First-principles data

Calculations on a substitutional zirconium impurity at the bismuth site (ZrBi) in monoclinic CaBi₂O₄ (space group C2/m) (1 in every 8 substituted) with SCAN0 (remark: doubtful) yield a net spin magnetic moment per cell of 0.000 μ_B and a max. atomic spin moment ms of 0.000 μ_B.

With HSE06 hybrid DFT, we obtain for Sn substituting for Sb in In4P3Sb (space group P1) (1 in 4) (remark: doubtful) a net spin magnetic moment per cell of 0.000 μ_B and a max. atomic spin moment ms of 0.000 μ_B.

With DFT (PBEsol), we obtain for a neutral vacant sulfur site (VS) in tavorite LiFeSO₄F (32 atoms per supercell) (remark: doubtful: a reported test of magnetic order or of stability may not show what is said of it) a net spin magnetic moment per cell of 0.000 μ_B and a max. atomic spin moment ms of 3.685 μ_B.

Calculations on Ga substituting for Nb in InNbO4 (space group P2/c) (1 in 4) with AM05 yield a net spin magnetic moment per cell of 2 μ_B and a max. atomic spin moment ms of 0.548 μ_B.